First-principles data

a free-standing (011) film of 12 cation layers cut from polar orthorhombic (Pca21) Hf0.5Zr0.5O2 (polar axis c, Hf and Zr in alternate planes, 1×2 cell, with 1 × (O²⁻ added on the positive face and O²⁻ taken off on the negative face) per 75 Å² cell) was studied in r²SCAN on r²SCAN+rVV10 geometries (remark: not checked against measurements; rough, as the bare film leaves this phase), where its energy change ΔE on adding charges to the faces of the bare film, per pair (negative if exothermic) equals 1.297 eV. Within HSE06 on r²SCAN+rVV10 geometries, a free-standing (110) film of 6 cation layers cut from tetragonal (P42/nmc) HfO2 (indexed on a 3.6 × 3.6 × 5.2 Å cell, with 2 × (O replaced by NH) on each face per 26 Å² cell) (remark: not checked against measurements; it may have no barrier to the lower form; the bare film was held to its symmetry; only metastable) is found to have an energy of reaction of the bare film with NH3 to release H2O, per O replaced by NH (exothermic if negative) of 0.941 eV. a freestanding (011)-oriented ZrO2 thin film 8 cation layers thick, cut from the ferroelectric orthorhombic Pca2_1 phase (polar axis ∥ c, double-sided H2O adsorption at 5 per 38 Å² per face) was studied in LDA on r²SCAN+rVV10 geometries (remark: the same calculation in r2SCAN+rVV10 missed its lab check; includes the effect of the field from its faces' net charge; rough, as the bare film leaves this phase), where its total-energy change on adsorption per H2O added to the pristine slab (negative if stabilizing) equals -1.299 eV.